Relaxed structures from a DFT study of these cases:
- a Si dangling bond (backed by one Ge, one O and one Si) with Sb in place of the Si near the interface of HfO2/SiO2 on Si0.5Ge0.5(001) strained to Si
- a Si dangling bond (backed by one Ge, one O and one Si) near the interface of HfO2/SiO2 on Si0.5Ge0.5(001) strained to Si

They can include metastable forms and reference structures, such as a clean host or a free molecule. Learned potentials proposed many of the starting structures, and made any amorphous part.

A periodic cell (Ge40H3Hf33O130SbSi81, charge -1, net moment 1 μB), relaxed in r2SCAN:
288
Lattice="10.8885 0 0 0 10.8885 0 1.0953 -0.3708 38.3968" pbc="T T T"
O 2.89 2.768 0.011
O 8.358 8.143 0.055
Si 9.505 9.295 0.135
Si 4.077 3.884 0.161
Si 2.019 7.082 0.239
Si 4.087 9.464 0.245
Si 1.636 1.763 0.284
Si 7.53 1.835 0.431
Si 9.168 3.647 0.446
Si 7.256 6.99 0.357
Si 0.257 8.144 1.443
Si 2.884 0.121 1.513
Si 8.532 0.075 1.576
Si 5.698 2.785 1.553
Si 3.08 5.521 1.58
Ge 5.656 8.257 1.552
Ge 0.124 2.833 1.694
Si 8.363 5.442 1.695
Si 4.311 1.415 2.928
Ge 1.595 9.546 2.906
Ge 1.612 4.234 2.995
Si 9.82 6.828 2.951
Ge 4.37 6.869 3.047
Ge 7.075 9.638 2.961
Ge 9.804 1.35 3.126
Ge 6.986 4.121 3.084
Si 2.98 2.786 4.327
Si 8.449 8.212 4.317
Si 5.65 0.068 4.368
Si 8.42 2.772 4.447
Si 0.241 5.54 4.428
Si 2.984 8.26 4.381
Ge 0.319 -0.009 4.475
Ge 5.698 5.524 4.52
Ge 7.042 1.399 5.799
Ge 1.682 1.452 5.831
Ge 4.256 4.13 5.828
Si 9.797 4.146 5.811
Ge 1.64 6.892 5.8
Ge 9.74 9.545 5.819
Si 4.34 9.593 5.8
Ge 7.133 6.919 5.851
Si 3.028 0.068 7.224
Si 8.429 0.07 7.211
Si 0.25 2.79 7.215
Ge 5.685 2.787 7.226
Si 2.981 5.548 7.235
Si 8.478 5.504 7.222
Si 5.69 8.248 7.224
Ge 0.257 8.22 7.255
Si 9.778 1.428 8.596
Ge 1.642 4.159 8.618
Ge 7.088 4.168 8.627
Si 4.361 6.865 8.627
Ge 1.644 9.624 8.646
Ge 7.099 9.589 8.628
Ge 4.339 1.429 8.678
Ge 9.776 6.86 8.691
Si 11.096 0.08 10.008
Si 8.425 2.757 10.008
Si 5.719 5.518 10.036
Si 3.018 8.223 10.01
Ge 5.766 0.086 10.081
Si 3.04 2.868 10.057
Ge 11.164 5.489 10.097
Si 8.447 8.262 10.088
Ge 1.617 1.468 11.328
Ge 4.377 9.572 11.432
Ge 9.698 4.128 11.453
Si 4.443 4.171 11.487
Ge 1.668 6.904 11.471
Ge 7.097 6.854 11.471
Si 9.773 9.645 11.475
Ge 7.127 1.46 11.552
Si 3.019 0.149 12.683
Ge 11.085 2.733 12.811
Si 3.084 5.543 12.828
Si 11.117 8.263 12.819
Si 8.434 5.505 12.928
Ge 5.749 8.23 12.93
Si 8.434 0.045 12.982
Si 5.771 2.828 12.975
Ge 1.711 9.643 14.047
Ge 1.662 4.137 14.069
Si 4.355 1.364 14.19
Si 9.82 6.899 14.24
Ge 9.815 1.381 14.39
Ge 4.297 6.917 14.386
Ge 7.164 4.156 14.48
Ge 7.099 9.587 14.49
Si 2.728 2.525 15.399
Si 0.631 0.2 15.531
Si 3.345 8.82 15.554
Si 5.128 10.482 15.558
Si 5.912 5.815 15.698
Sb 0.863 6.006 15.661
Si 8.305 7.905 15.783
O 1.679 1.386 15.931
Si 8.808 2.943 15.857
O 7.09 6.866 16.116
O 9.854 3.818 16.733
O 3.151 3.297 16.759
H 5.376 0.069 16.948
O 7.915 2 16.87
O 11.267 10.262 16.925
O 2.581 8.718 17.032
O 5.128 5.484 17.086
O 8.966 8.207 17.257
Si 1.329 9.34 17.884
O 6.078 3.31 18.13
O 9.898 5.905 18.139
O 0.951 3.847 18.246
Si 7.507 2.567 18.34
Si 2.49 3.375 18.253
Si 10.187 4.286 18.447
Si 5.158 4.596 18.43
Si 9.802 7.473 18.46
O 11.272 8.181 18.515
O 2.678 1.907 18.914
O 8.757 3.435 18.901
O 3.637 4.331 18.957
O 1.98 10.229 19.07
O 7.123 1.372 19.335
O 5.978 5.395 19.583
Si 2.068 0.758 19.851
O 9.037 7.691 19.91
O 11.444 1.25 20.197
O 10.491 4.557 20.153
O 6.648 9.925 20.346
O 9.091 0.265 20.621
Si 7.466 0.434 20.578
Si 6.349 5.109 21.121
O 2.922 0.579 21.21
Si 10.335 1.011 21.316
Si 9.215 7.936 21.5
O 7.79 4.546 21.553
O 5.239 4.083 21.745
Hf 5.967 8.714 21.703
O 6.291 6.599 21.786
Hf 9.79 4.444 21.877
O 10.349 8.94 21.863
O 7.107 1.064 22.014
O 3.224 5.726 21.98
O 9.984 2.393 22.167
O 4.076 8.212 22.182
O 9.392 6.522 22.352
O 7.864 8.447 22.351
O 2.819 3.113 22.496
Si 3.859 4.334 22.51
O 1.492 7.647 22.485
O 10.946 0.252 22.622
Si 2.965 7.153 22.682
O 5.326 10.253 22.921
Hf 3.144 0.996 23.115
O 11.265 4.745 23.37
Hf 11.535 9.223 23.426
Hf 7.594 6.511 23.553
O 2.539 9.927 23.612
Hf 6.547 0.793 23.887
O 4.894 1.942 23.913
O 1.556 1.763 24.024
O 6.425 4.951 24.126
Hf 10.391 1.536 24.214
O 3.813 4.577 24.164
O 8.369 1.944 24.328
O 8.828 4.832 24.301
O 5.859 7.572 24.266
Hf 1.809 3.788 24.444
O 3.313 7.185 24.359
Hf 4.401 9.151 24.445
Hf 10.404 5.997 24.969
O 8.679 7.399 25.034
O 11.415 7.824 24.967
O 10.607 10.606 25.033
O 6.195 10.088 25.229
Hf 7.494 3.583 25.302
Hf 5.025 5.909 25.277
O 3.704 0.306 25.373
O 10.978 3.046 25.55
O 1.353 5.458 25.71
O 6.557 1.625 25.886
Hf 4.525 2.189 26.038
O 2.689 2.983 26.192
O 5.571 3.992 26.256
Hf 2.113 7.288 26.3
O 3.687 8.735 26.348
O 6.666 6.267 26.623
O 3.727 5.997 26.803
O 8.591 9.748 26.811
O 9.79 5.997 26.874
Hf 8.292 7.555 27.032
Hf 10.509 10.408 27.08
Hf 6.811 10.624 27.078
O 1.445 0.756 27.167
O 7.977 3.737 27.21
O 1.262 9.106 27.171
Hf 3.008 10.451 27.209
O 9.918 1.438 27.357
Hf 0.926 2.698 27.441
O 4.662 0.88 27.677
O 6.49 8.796 27.874
Hf 6.494 4.896 28.183
O 9.961 7.934 28.306
O 1.894 6.865 28.362
O 7.259 1.115 28.517
O 10.383 3.907 28.495
O 2.233 3.773 28.62
Hf 8.865 2.492 28.681
O 4.892 3.652 28.778
Hf 3.359 5.462 28.787
O 8.021 6.151 28.827
Hf 9.956 5.858 29.021
O 5.209 6.376 29.149
O 2.762 9.689 29.172
O 10.608 10.321 29.183
Hf 11.704 8.505 29.275
Hf 5.59 1.865 29.518
O 0.928 1.857 29.671
O 7.291 3.464 29.716
Hf 5.774 8.305 29.699
O 5.399 10.46 29.97
O 3.728 1.487 30.227
O 11.043 6.941 30.42
Hf 2.363 2.963 30.505
O 9.274 1.871 30.579
O 2.896 5.111 30.685
O 7.387 8.192 30.693
Hf 3.592 10.337 30.825
Hf 10.898 0.483 30.889
O 9.544 4.646 31.052
O 4.407 8.451 31.201
O 0.932 9.354 31.192
O 5.858 2.494 31.557
Hf 7.933 3.24 31.698
O 1.948 0.846 31.93
O 1.071 3.678 31.966
Si 10.589 4.492 32.264
Si 7.722 8.407 32.258
O 3.52 3.386 32.382
O 7.098 4.925 32.409
Hf 11.175 7.863 32.446
O 9.184 7.851 32.529
O 9.892 0.092 32.594
O 2.407 7.207 32.574
O 7.473 9.955 32.633
Si 4.844 2.601 32.835
Hf 2.521 5.179 32.768
O 7.822 1.712 32.948
O 11.248 5.807 32.923
O 3.233 9.836 33.013
O 6.518 7.592 33.084
Si 8.421 0.251 33.24
O 4.269 1.125 33.221
Si 2.762 0.472 33.31
O 4.749 5.941 33.267
Hf 4.074 7.947 33.264
O 9.792 3.578 33.381
Si 6.399 5.938 33.421
O 5.459 3.321 34.167
O 11.224 8.711 34.245
O 1.955 0.776 34.643
O 2.458 5.208 34.737
O 7.214 5.848 34.838
O 8.283 0.074 34.868
Si 10.015 3.439 35.039
O 3.439 7.627 35.129
O 11.538 2.88 35.396
O 8.816 2.52 35.577
O 9.677 4.922 35.573
O 9.29 7.477 35.573
O 3.516 2.552 35.658
Si 5.143 2.809 35.7
Si 10.791 8.144 35.686
O 6.225 1.578 35.841
Si 1.99 1.956 35.766
Si 8.525 6.063 35.79
Si 2.473 6.461 35.758
Si 7.838 1.253 35.88
O 11.853 6.982 36.058
O 5.488 3.813 36.944
O 10.863 9.231 36.928
O 1.917 1.267 37.234
O 2.92 5.914 37.226
O 7.939 5.977 37.304
O 8.182 0.803 37.386
H 5.792 9.646 37.403
H 10.742 3.698 37.511
O 4.069 7.971 38.206

A periodic cell (Ge40H3Hf33O130SbSi81), relaxed in r2SCAN:
288
Lattice="10.8885 0 0 0 10.8885 0 1.0953 -0.3708 38.3968" pbc="T T T"
O 2.85 2.749 0.004
O 8.316 8.128 0.051
Si 9.467 9.274 0.139
Si 4.038 3.862 0.162
Si 1.975 7.056 0.241
Si 4.04 9.44 0.228
Si 1.598 1.741 0.27
Si 7.217 6.97 0.346
Si 7.49 1.81 0.427
Si 9.123 3.62 0.435
Si 0.208 8.111 1.438
Si 2.837 0.095 1.495
Si 5.652 2.753 1.542
Ge 5.607 8.229 1.531
Si 8.483 0.047 1.57
Si 3.033 5.492 1.577
Ge 0.077 2.8 1.677
Si 8.314 5.414 1.68
Si 4.259 1.384 2.909
Si 9.767 6.795 2.935
Ge 1.546 9.519 2.886
Ge 7.022 9.606 2.942
Ge 1.558 4.201 2.977
Ge 4.323 6.844 3.03
Ge 9.756 1.322 3.11
Ge 6.935 4.093 3.065
Si 5.59 0.03 4.343
Si 2.921 2.749 4.303
Si 8.391 8.175 4.294
Si 8.363 2.74 4.42
Si 0.178 5.498 4.405
Si 2.928 8.228 4.356
Ge 5.642 5.489 4.497
Ge 0.263 10.844 4.453
Ge 1.622 1.416 5.804
Ge 6.984 1.363 5.762
Ge 4.195 4.095 5.798
Si 9.731 4.106 5.787
Ge 1.577 6.852 5.76
Ge 7.074 6.882 5.824
Ge 9.681 9.507 5.79
Si 4.279 9.558 5.774
Si 2.962 0.028 7.192
Si 8.361 0.03 7.172
Ge 5.622 2.743 7.185
Si 11.068 2.743 7.183
Si 2.91 5.509 7.194
Si 8.407 5.46 7.194
Si 5.625 8.206 7.189
Ge 11.08 8.171 7.214
Ge 4.276 1.389 8.636
Si 9.707 1.377 8.561
Ge 1.567 4.12 8.571
Ge 7.011 4.122 8.592
Si 4.285 6.825 8.58
Ge 1.577 9.57 8.6
Ge 7.03 9.55 8.585
Ge 9.707 6.815 8.65
Ge 5.689 0.035 10.038
Si 11.018 0.005 9.957
Si 8.35 2.707 9.964
Si 2.958 2.821 9.997
Si 5.619 5.467 9.984
Si 2.957 8.186 9.97
Si 8.368 8.213 10.036
Ge 11.094 5.447 10.055
Ge 1.556 1.388 11.243
Si 4.331 4.128 11.438
Ge 9.63 4.079 11.397
Ge 6.987 6.819 11.395
Ge 1.602 6.868 11.42
Ge 4.309 9.528 11.409
Si 9.695 9.574 11.435
Ge 7.049 1.405 11.5
Si 2.937 0.1 12.648
Ge 11.026 2.642 12.704
Si 3.007 5.527 12.796
Si 8.315 5.464 12.817
Si 11.065 8.219 12.782
Si 8.351 -0.027 12.922
Si 5.647 2.763 12.887
Ge 5.676 8.181 12.91
Ge 1.6 4.045 13.951
Ge 1.628 9.618 14.037
Si 9.687 6.859 14.123
Si 4.271 1.316 14.158
Ge 9.746 1.31 14.285
Ge 7.002 4.124 14.333
Ge 4.218 6.88 14.38
Ge 7.039 9.537 14.475
Si 2.66 2.505 15.363
Si 0.553 0.195 15.515
Si 3.274 8.796 15.532
Si 5.066 10.441 15.521
Si 8.749 3.015 15.552
Sb 11.233 5.51 15.671
Si 5.855 5.771 15.654
Si 8.264 7.844 15.756
O 1.585 1.399 15.912
O 9.824 4.108 16.091
O 7.055 6.796 16.071
O 3.073 3.318 16.713
O 8.151 2.204 16.845
H 5.303 0.034 16.913
O 11.216 10.275 16.928
O 2.503 8.687 17.008
O 5.139 5.416 17.071
O 8.966 8.047 17.239
Si 1.299 9.367 17.881
Si 2.604 3.362 18.265
O 6.484 3.555 18.268
Si 7.86 2.707 18.354
O 1.075 3.953 18.392
O 10.043 5.889 18.358
Si 5.318 4.651 18.473
Si 9.81 7.489 18.52
O 11.248 8.23 18.549
O 2.694 1.876 18.873
O 9.233 3.436 18.868
O 3.826 4.199 18.957
Si 10.511 4.457 18.992
O 1.976 10.244 19.058
O 7.446 1.479 19.294
O 5.933 5.587 19.644
Si 2.09 0.761 19.86
O 9.02 7.751 19.943
O 0.593 1.293 20.228
O 6.689 10.059 20.317
Si 7.552 0.535 20.586
O 10.762 4.709 20.558
O 9.153 0.261 20.758
Si 6.403 5.188 21.145
O 2.963 0.598 21.205
Si 10.41 1.036 21.386
O 7.85 4.531 21.403
Si 9.218 7.993 21.543
Hf 6.018 8.797 21.652
O 5.306 4.149 21.777
O 6.404 6.661 21.85
O 10.393 8.949 21.903
O 7.104 1.201 21.98
O 3.278 5.757 21.996
O 10.046 2.415 22.236
Hf 9.736 4.462 22.161
O 4.164 8.232 22.208
O 9.341 6.579 22.392
O 7.884 8.572 22.382
O 2.869 3.145 22.507
Si 3.911 4.365 22.53
O 1.568 7.69 22.484
O 11.06 0.278 22.665
Si 3.034 7.184 22.701
O 5.409 10.281 22.909
Hf 3.171 1.035 23.122
O 11.312 4.814 23.476
Hf 0.711 9.232 23.451
O 2.602 9.955 23.616
Hf 7.609 6.641 23.662
Hf 6.6 0.85 23.868
O 4.926 1.962 23.915
O 1.609 1.81 24.065
O 6.494 5.013 24.148
O 3.861 4.603 24.186
Hf 10.455 1.538 24.289
O 8.429 1.985 24.337
O 8.882 4.869 24.278
O 3.37 7.21 24.376
O 5.903 7.622 24.365
Hf 1.865 3.826 24.503
Hf 4.457 9.197 24.458
O 11.485 7.828 24.99
Hf 10.454 6.032 25.065
O 8.757 7.457 25.115
O 10.654 10.598 25.062
O 6.242 10.149 25.223
Hf 7.525 3.609 25.341
Hf 5.064 5.928 25.312
O 3.738 0.337 25.384
O 11.02 3.074 25.587
O 1.404 5.48 25.797
O 6.603 1.673 25.877
Hf 4.565 2.201 26.051
O 2.738 3.009 26.228
O 5.61 4.014 26.258
Hf 2.179 7.318 26.339
O 3.738 8.773 26.36
O 6.724 6.274 26.649
O 3.784 6.026 26.836
O 9.812 5.995 26.938
O 8.624 9.771 26.852
Hf 6.839 -0.244 27.088
Hf 8.322 7.588 27.111
Hf 10.544 10.419 27.118
O 1.477 0.775 27.175
O 8.02 3.758 27.232
O 1.303 9.12 27.196
Hf 3.041 10.475 27.232
O 9.946 1.452 27.36
Hf 0.962 2.715 27.486
O 4.713 0.889 27.68
O 6.518 8.814 27.884
Hf 6.533 4.916 28.219
O 9.996 7.946 28.347
O 1.967 6.903 28.399
O 7.29 1.134 28.52
O 10.413 3.914 28.529
O 2.265 3.791 28.646
Hf 8.9 2.496 28.704
O 4.929 3.667 28.779
Hf 3.402 5.472 28.82
O 8.046 6.174 28.875
Hf 9.978 5.855 29.079
O 5.249 6.387 29.174
O 2.793 9.721 29.193
O 10.643 10.334 29.201
Hf 0.857 8.512 29.306
Hf 5.622 1.881 29.533
O 0.95 1.867 29.672
O 7.323 3.472 29.73
Hf 5.791 8.326 29.715
O 5.435 10.483 29.984
O 3.754 1.507 30.222
O 11.091 6.938 30.441
Hf 2.382 2.969 30.526
O 9.303 1.882 30.598
O 2.931 5.113 30.707
O 7.408 8.203 30.694
Hf 3.631 10.362 30.844
Hf 10.924 0.491 30.911
O 9.561 4.669 31.06
O 4.426 8.468 31.211
O 0.943 9.362 31.214
O 5.874 2.509 31.564
Hf 7.953 3.245 31.72
O 1.97 0.859 31.926
O 1.079 3.69 31.974
Si 10.6 4.504 32.278
Si 7.735 8.405 32.263
O 3.524 3.381 32.397
O 7.1 4.93 32.402
O 9.195 7.843 32.531
Hf 11.188 7.87 32.47
O 9.904 0.094 32.601
O 2.416 7.214 32.584
O 7.485 9.953 32.633
Si 4.855 2.603 32.841
Hf 2.536 5.185 32.784
O 11.257 5.813 32.946
O 7.827 1.706 32.95
O 3.237 9.839 33.019
O 6.523 7.592 33.08
Si 8.43 0.247 33.244
O 4.285 1.118 33.209
Si 2.772 0.476 33.313
O 4.748 5.944 33.265
Hf 4.08 7.952 33.281
O 9.782 3.581 33.374
Si 6.398 5.939 33.416
O 5.461 3.322 34.174
O 11.219 8.722 34.26
O 1.947 0.776 34.632
O 2.462 5.199 34.745
O 7.207 5.842 34.831
O 8.283 0.066 34.868
Si 10.003 3.433 35.037
O 3.441 7.616 35.139
O 11.527 2.878 35.383
O 8.803 2.514 35.571
O 9.668 4.918 35.568
O 9.282 7.47 35.57
O 3.505 2.543 35.65
Si 5.132 2.8 35.702
Si 10.781 8.14 35.693
O 6.212 1.567 35.834
Si 1.976 1.954 35.758
Si 8.516 6.057 35.784
Si 2.466 6.453 35.764
Si 7.826 1.244 35.874
O 11.847 6.979 36.054
O 10.841 9.219 36.939
O 5.468 3.797 36.952
O 1.888 1.255 37.217
O 2.893 5.885 37.229
O 7.915 5.96 37.291
O 8.161 0.785 37.377
H 5.741 9.619 37.382
H 10.696 3.666 37.499
O 4.015 7.95 38.205

A periodic cell (Ge40H3Hf33O130SbSi81), relaxed in HSE06:
288
Lattice="10.8885 0 0 0 10.8885 0 1.0953 -0.3708 38.3968" pbc="T T T"
O 2.854 2.735 0.026
O 8.32 8.117 0.075
Si 4.037 3.848 0.173
Si 1.975 7.054 0.246
Si 9.467 9.262 0.15
Si 4.038 9.436 0.237
Si 1.604 1.726 0.281
Si 7.484 1.801 0.444
Si 7.218 6.964 0.356
Si 9.113 3.607 0.454
Si 0.209 8.101 1.445
Si 2.84 0.087 1.508
Ge 5.604 8.221 1.537
Si 8.481 0.035 1.575
Si 5.648 2.743 1.556
Si 3.03 5.484 1.576
Ge 0.075 2.789 1.68
Si 8.311 5.406 1.69
Si 4.258 1.376 2.92
Si 9.767 6.785 2.94
Ge 1.545 9.51 2.891
Ge 7.019 9.598 2.947
Ge 1.555 4.194 2.977
Ge 4.32 6.833 3.033
Ge 9.754 1.311 3.114
Ge 6.932 4.085 3.072
Si 5.588 0.021 4.348
Si 2.918 2.743 4.304
Si 8.39 8.165 4.294
Si 8.364 2.732 4.421
Si 0.175 5.488 4.407
Si 2.928 8.221 4.359
Ge 5.638 5.482 4.503
Ge 0.263 10.833 4.457
Ge 1.62 1.41 5.806
Ge 6.983 1.355 5.762
Ge 4.19 4.087 5.801
Si 9.729 4.098 5.788
Ge 1.575 6.844 5.76
Ge 7.074 6.876 5.827
Ge 9.677 9.499 5.791
Si 4.278 9.55 5.776
Si 2.962 0.021 7.191
Si 8.361 0.025 7.171
Ge 5.62 2.736 7.183
Si 11.064 2.737 7.182
Si 2.908 5.504 7.195
Si 8.408 5.452 7.193
Si 5.622 8.2 7.188
Ge 11.079 8.163 7.213
Ge 4.274 1.383 8.636
Si 9.705 1.371 8.558
Ge 1.564 4.114 8.57
Ge 7.009 4.115 8.59
Si 4.283 6.82 8.578
Ge 7.029 9.545 8.583
Ge 1.576 9.565 8.597
Ge 9.706 6.809 8.651
Ge 5.689 0.03 10.036
Si 11.015 0 9.951
Si 8.35 2.7 9.96
Si 2.957 2.819 9.994
Si 5.615 5.462 9.978
Si 2.958 8.181 9.966
Si 8.367 8.209 10.032
Ge 11.094 5.441 10.054
Ge 1.554 1.382 11.236
Si 4.329 4.125 11.431
Ge 9.628 4.074 11.393
Ge 6.983 6.815 11.387
Ge 1.602 6.865 11.417
Ge 4.309 9.522 11.406
Si 9.694 9.57 11.427
Ge 7.048 1.4 11.498
Si 2.938 0.099 12.64
Ge 11.021 2.632 12.697
Si 3.011 5.526 12.79
Si 8.313 5.463 12.807
Si 11.061 8.216 12.774
Si 8.351 -0.036 12.914
Si 5.641 2.761 12.877
Ge 5.676 8.176 12.905
Ge 1.598 4.043 13.937
Ge 1.628 9.614 14.025
Si 4.268 1.314 14.149
Si 9.684 6.856 14.112
Ge 9.742 1.301 14.28
Ge 6.997 4.124 14.317
Ge 4.221 6.878 14.378
Ge 7.04 9.529 14.466
Si 2.657 2.504 15.352
Si 0.556 0.192 15.504
Si 8.739 3.013 15.536
Si 3.277 8.796 15.519
Si 5.066 10.439 15.503
Sb 11.219 5.498 15.649
Si 5.863 5.769 15.649
Si 8.266 7.841 15.751
O 1.582 1.398 15.89
O 9.814 4.108 16.055
O 7.061 6.794 16.063
O 3.059 3.315 16.704
O 8.139 2.214 16.833
H 5.304 0.028 16.895
O 11.228 10.277 16.918
O 2.513 8.693 16.996
O 5.158 5.402 17.066
O 8.972 8.046 17.23
Si 1.31 9.372 17.867
Si 7.859 2.707 18.344
Si 2.595 3.367 18.254
O 6.469 3.531 18.282
O 1.07 3.962 18.384
O 10.057 5.9 18.354
Si 5.317 4.641 18.469
Si 9.822 7.497 18.511
O 11.257 8.239 18.533
O 9.224 3.456 18.843
O 2.678 1.886 18.869
O 3.819 4.202 18.939
Si 10.508 4.464 18.983
O 1.987 10.249 19.044
O 7.474 1.472 19.284
O 5.931 5.572 19.642
Si 2.086 0.763 19.85
O 9.042 7.762 19.937
O 0.585 1.273 20.224
O 6.687 10.062 20.306
Si 7.553 0.533 20.578
O 10.746 4.698 20.55
O 9.149 0.253 20.77
Si 6.393 5.185 21.147
O 2.959 0.611 21.192
Si 10.408 1.03 21.385
O 7.835 4.533 21.418
Si 9.219 7.987 21.539
Hf 6.015 8.794 21.634
O 5.293 4.157 21.781
O 6.391 6.658 21.843
O 10.382 8.94 21.935
O 7.096 1.198 21.968
O 3.27 5.766 22.006
O 10.047 2.409 22.232
Hf 9.728 4.46 22.158
O 4.168 8.235 22.211
O 9.332 6.571 22.381
O 7.876 8.556 22.362
O 2.864 3.158 22.515
Si 3.902 4.376 22.536
O 1.576 7.706 22.486
O 11.059 0.277 22.665
Si 3.036 7.195 22.706
O 5.432 10.262 22.91
Hf 3.156 1.043 23.109
O 11.293 4.808 23.481
Hf 0.716 9.238 23.458
O 2.612 9.966 23.61
Hf 7.602 6.64 23.654
Hf 6.598 0.852 23.857
O 4.911 1.943 23.905
O 1.601 1.821 24.054
O 3.858 4.61 24.189
O 6.491 5.017 24.158
Hf 10.455 1.546 24.282
O 8.424 1.991 24.335
O 8.874 4.873 24.275
O 3.371 7.22 24.377
O 5.902 7.617 24.374
Hf 1.86 3.833 24.509
Hf 4.463 9.201 24.458
O 11.482 7.833 24.992
Hf 10.446 6.037 25.061
O 8.751 7.445 25.111
O 10.658 10.614 25.065
O 6.241 10.16 25.226
Hf 7.518 3.614 25.346
Hf 5.064 5.927 25.322
O 3.733 0.336 25.396
O 11.023 3.068 25.591
O 1.396 5.489 25.787
O 6.594 1.683 25.859
Hf 4.558 2.195 26.038
O 2.733 3.009 26.223
O 5.605 4.014 26.264
Hf 2.177 7.321 26.341
O 3.73 8.779 26.358
O 6.72 6.273 26.659
O 3.776 6.033 26.839
O 9.808 6.001 26.936
O 8.63 9.771 26.852
Hf 6.847 -0.241 27.086
Hf 8.324 7.584 27.112
Hf 10.55 10.43 27.12
O 1.479 0.775 27.186
O 8.008 3.758 27.241
O 1.303 9.124 27.203
Hf 3.042 10.475 27.242
O 9.953 1.458 27.375
Hf 0.96 2.713 27.491
O 4.714 0.902 27.677
O 6.529 8.825 27.891
Hf 6.534 4.922 28.228
O 1.964 6.904 28.397
O 9.998 7.937 28.35
O 7.284 1.144 28.512
O 10.409 3.917 28.531
O 2.265 3.789 28.649
Hf 8.896 2.501 28.71
O 4.933 3.683 28.8
Hf 3.402 5.472 28.822
O 8.048 6.178 28.875
Hf 9.98 5.861 29.077
O 5.242 6.4 29.175
O 2.795 9.72 29.204
O 10.646 10.33 29.2
Hf 0.855 8.513 29.307
Hf 5.621 1.886 29.533
O 0.949 1.87 29.687
O 7.323 3.469 29.74
Hf 5.797 8.335 29.721
O 5.431 10.486 29.976
O 3.757 1.51 30.228
O 11.089 6.939 30.441
Hf 2.384 2.973 30.531
O 9.293 1.873 30.596
O 2.922 5.108 30.705
O 7.407 8.217 30.706
Hf 10.919 0.487 30.912
Hf 3.637 10.368 30.851
O 9.569 4.649 31.084
O 4.441 8.484 31.223
O 0.927 9.358 31.214
O 5.881 2.498 31.575
Hf 7.956 3.241 31.729
O 1.973 0.847 31.93
O 1.093 3.688 31.989
Si 10.613 4.493 32.296
Si 7.744 8.409 32.271
O 3.538 3.389 32.391
O 7.106 4.922 32.422
O 9.202 7.846 32.529
Hf 11.191 7.864 32.474
O 9.908 0.098 32.605
O 2.429 7.214 32.589
O 7.496 9.952 32.652
Si 4.857 2.6 32.844
Hf 2.545 5.188 32.787
O 11.271 5.81 32.942
O 7.842 1.706 32.961
O 3.245 9.841 33.023
O 6.539 7.591 33.087
O 4.279 1.121 33.208
Si 8.441 0.248 33.255
Si 2.772 0.473 33.318
O 4.766 5.954 33.276
Hf 4.09 7.954 33.288
O 9.811 3.576 33.403
Si 6.413 5.942 33.428
O 5.453 3.31 34.183
O 11.215 8.71 34.268
O 1.95 0.777 34.634
O 2.473 5.212 34.746
O 7.22 5.847 34.841
O 8.294 0.067 34.877
Si 10.019 3.425 35.062
O 3.454 7.623 35.144
O 11.54 2.87 35.417
O 8.823 2.501 35.588
O 9.669 4.904 35.593
O 9.296 7.455 35.587
O 3.513 2.524 35.666
Si 5.137 2.785 35.71
Si 10.789 8.133 35.703
O 6.226 1.564 35.834
Si 1.986 1.939 35.774
Si 8.524 6.05 35.8
Si 2.482 6.461 35.767
Si 7.837 1.241 35.885
O 11.865 6.985 36.061
O 5.469 3.774 36.966
O 10.842 9.205 36.953
O 1.907 1.229 37.225
O 2.905 5.893 37.23
O 7.916 5.959 37.301
O 8.156 0.787 37.39
H 5.734 9.614 37.39
H 10.672 3.65 37.514
O 4.007 7.954 38.226
